DFT results

AM05 run on D019 ZrNi3 [P63/mmc], neutral Ni vacancy, 24-atom cell finished: density of electronic states g(E) within roughly 0.4 eV on either side of the Fermi level = 0.405 states/eV per atom
r²SCAN run on LaYCu2Sb4 [#99] finished: density of electronic states g(E) within roughly 0.4 eV on either side of the Fermi level = 0.266 states/eV per atom
LAK run on SrTiTe3 [#194] finished: density of electronic states g(E) within roughly 0.4 eV on either side of the Fermi level = 0.395 states/eV per atom
GGA-PBE run on ReFe3 [#194], Ti_Re, on 1 of 6 sublattice sites (remark: doubtful: the average over energy may be far from the value at the Fermi level itself, and can even change the other way) finished: density of electronic states g(E) within roughly 0.4 eV on either side of the Fermi level = 1.172 states/eV per atom